Simulation summary

1. rhombohedral In1 Ni4 O8 (R-3m, No. 166): r2SCAN meta-GGA volume 11.1 Å3/atom
2. stannite Ag2ZnSiSe4: HSEsol calculated smallest direct gap 1.43 eV, theoretical density 5.52 g/cm3, E_compound − E_competing phases 28 meV atom⁻¹
3. Ba4Zr3O10 (I4/mmm): r2SCAN meta-GGA volume 15.7 Å3/atom
4. triclinic ordered In0.75Ga0.25Se0.125S0.875 (P1, No. 1): r2SCAN+rVV10 net spin moment 0.00 μB per atom
5. rhombohedral zirconium oxide sulfide (R-3m, No. 166): HSE06 with independent particles, at long wavelengths zero-frequency IPA birefringence from the HSE06 band structure 0.165, HSE06 independent-particle refractive index in the long-wavelength limit 2.33
6. AgAu4I5 (C2): r2SCAN meta-GGA incompressibility 9 GPa
7. kyanite (Al2SiO5): r2SCAN meta-GGA energy released on reaction with ice 0.26 eV per molecule, first-step mass uptake from ice 11.1 %
8. LaThGe2MoN7 (Cmm2): HSE06 hybrid DFT net spin moment 0.00 μB per atom
9. monoclinic Au1 Cs12 Li5 O24 Ta6 (Cm, No. 8), (4 0 1) facet: r2SCAN meta-GGA surface formation energy 0.25 J m-2
10. Na4AuO (Cmcm): optB86b-vdW net spin moment 0.00 μB per atom
11. orthorhombic Hg1 Ra2 Sn1 (Pmma, No. 51): r2SCAN meta-GGA net spin moment 0.00 μB per atom
12. trigonal Ca1 Cu2 Hf4 Pt4 Sb1 Sc1 Sn5 (P3m1, No. 156), temperature: 300: HSE06 hybrid DFT (remark: k-mesh untested) κ_ph at 300 K along the most thermally conductive direction, from the BTE at the HSE06 level 8.28 W/(m·K), average lattice thermal conductivity without isotope scattering at 300 K from the Boltzmann transport equation using HSE06 6.54 W/(m·K), κ_lat (a axis, 300 K, HSE06 BTE) 8.28 W/(m·K), HSE06-BTE κ_l ∥ b at 300 K 8.28 W/(m·K), component of the lattice thermal conductivity tensor along c at 300 K (DFT-HSE06, BTE) 2.79 W/(m·K)
13. orthorhombic dicalcium plumbide (Pnma, No. 62), temperature: 600, bands: hse06, carriers: electrons, doping: 19: perturbation theory (r2SCAN) electronic contribution to the dielectric constant as entered in AMSET 15.8
14. NaBiSb (P-6m2): r2SCAN+rVV10 formation enthalpy -0.17 eV atom⁻¹
15. triclinic Fe1 O24 Rh15 (P1, No. 1), gap: HSE06, wavelength: 365, period: 100, width: 30, height: 150: r2SCAN+U with the gap of HSE06, with independent particles thin-film refractive index (n) at λ = 365 nm 4.03, extinction coefficient κ of the film at a wavelength of 365 nm 1.94
16. Cs3RbTe3S3 (P1): r2SCAN+rVV10 net spin moment 0.00 μB per atom